First-principles data

δ-molybdenum mononitride (P63mc, hexagonal) was studied in rev-vdW-DF2, where its density of electronic states g(E) within roughly 0.4 eV on either side of the Fermi level equals 0.408 states/eV per atom.

A neutral Si vacancy (site 4 of 4) in HfTiIr2Si4 (Pm) (32-atom cell) was studied in DFT (PBEsol), where its density of electronic states g(E) within roughly 0.4 eV on either side of the Fermi level equals 0.543 states/eV per atom.

Within PBE+D3(BJ), Li2AuGe (F-43m, cubic) (remark: doubtful: the k-mesh, or the interpolation on it, may be too coarse) is found to have a density of electronic states g(E) within roughly 0.4 eV on either side of the Fermi level of 0.239 states/eV per atom.

A neutral C-on-Ge antisite in Si3CGe2 (Cm) (30-atom cell) was studied in GFN1-xTB (tight binding), where its density of electronic states g(E) within roughly 0.4 eV on either side of the Fermi level equals 0.056 states/eV per atom.

A Sn dopant on a Si site (site 2 of 4) in PtNi3Si4 (Pmc21, orthorhombic) (12.5% Sn) was studied in revPBE, where its density of electronic states g(E) within roughly 0.4 eV on either side of the Fermi level equals 0.291 states/eV per atom.

Within r2SCAN meta-GGA, Sb substituting for Si (next to 4 Si and 4 Ti) in ZrTi3Si8 (Amm2) (1 in 24) is found to have a density of electronic states g(E) within roughly 0.4 eV on either side of the Fermi level of 0.306 states/eV per atom.

Within DFT (PBE), C substituting for N (next to 6 Nb) in Nb3VN4 (P-6m2) (25% C) is found to have a density of electronic states g(E) within roughly 0.4 eV on either side of the Fermi level of 0.382 states/eV per atom.

A neutral missing Ta atom in ZrTaN2 (P-6m2, hexagonal) (36-atom cell) was studied in SCAN, where its density of electronic states g(E) within roughly 0.4 eV on either side of the Fermi level equals 0.343 states/eV per atom.

Within DFT (PBE), a neutral missing Ti atom (site 3 of 3) in Ti5SnN6 (C2/m, monoclinic) (24-atom cell) is found to have a density of electronic states g(E) within roughly 0.4 eV on either side of the Fermi level of 0.373 states/eV per atom.

TaSi4C5 (Imm2, orthorhombic) was studied in GFN1-xTB (tight binding), where its density of electronic states g(E) within roughly 0.4 eV on either side of the Fermi level equals 0.291 states/eV per atom.

Within DFT (PBEsol), a neutral interstitial O atom in ordered Hf0.8Ti0.2N (I4/mmm, tetragonal) (50-atom cell) is found to have a density of electronic states g(E) within roughly 0.4 eV on either side of the Fermi level of 0.303 states/eV per atom.

Within DFT (PBE), SnSi4CGe4 (Cm, monoclinic) is found to have a density of electronic states g(E) within roughly 0.4 eV on either side of the Fermi level of 0.107 states/eV per atom.

A Se dopant on a Te site (next to 3 Pt) in PtPdTe4 (P-3m1, trigonal) (1 in 16) was studied in DFT (PBEsol), where its density of electronic states g(E) within roughly 0.4 eV on either side of the Fermi level equals 0.435 states/eV per atom.

ordered Hf0.2Zr0.8N (R-3m, rhombohedral) was studied in DFT (PBE), where its density of electronic states g(E) within roughly 0.4 eV on either side of the Fermi level equals 0.333 states/eV per atom.

A Hf dopant on a Ti site (site 3 of 3) in Ti6C5N (P-3m1, trigonal) (4.17% Hf) was studied in DFT (PBEsol), where its density of electronic states g(E) within roughly 0.4 eV on either side of the Fermi level equals 0.213 states/eV per atom.

Within DFT (PBE), a neutral Hf vacancy (site 1 of 2) in Hf3Zr2N5 (R-3m) (30-atom cell) is found to have a density of electronic states g(E) within roughly 0.4 eV on either side of the Fermi level of 0.257 states/eV per atom.

Within rev-vdW-DF2, a Zr dopant on a Ta site in CrTaSe4 (P-6m2, hexagonal) (1 in 4) (remark: doubtful) is found to have a density of electronic states g(E) within roughly 0.4 eV on either side of the Fermi level of 0.474 states/eV per atom.

IrO2 (P42/mnm) was studied in DFT (PBEsol), where its density of electronic states g(E) within roughly 0.4 eV on either side of the Fermi level equals 0.471 states/eV per atom.

Within DFT (PBE), Mg substituting for Cu in CuGaTe2 (R3m) (1 in 7) is found to have a density of electronic states g(E) within roughly 0.4 eV on either side of the Fermi level of 0.209 states/eV per atom.

Within DFT (PBEsol), polydymite (trinickel tetrasulfide) is found to have a density of electronic states g(E) within roughly 0.4 eV on either side of the Fermi level of 0.578 states/eV per atom.

A F dopant on a C site (next to 4 Mo and 2 W) in WMoC (Pnc2, orthorhombic) (25% F) was studied in PBE+SOC, where its density of electronic states g(E) within roughly 0.4 eV on either side of the Fermi level equals 0.641 states/eV per atom.

Zr2Sc4VTe2 (Amm2, orthorhombic) was studied in r2SCAN+rVV10, where its density of electronic states g(E) within roughly 0.4 eV on either side of the Fermi level equals 0.743 states/eV per atom.

Within DFT-LDA, a neutral interstitial B atom in HfNbCN (R3m, rhombohedral) (28-atom cell) is found to have a density of electronic states g(E) within roughly 0.4 eV on either side of the Fermi level of 0.313 states/eV per atom.

A neutral missing Hf atom in ordered Hf0.75Zr0.25N (Pm-3m, cubic) (32-atom cell) was studied in r2SCAN meta-GGA, where its density of electronic states g(E) within roughly 0.4 eV on either side of the Fermi level equals 0.282 states/eV per atom.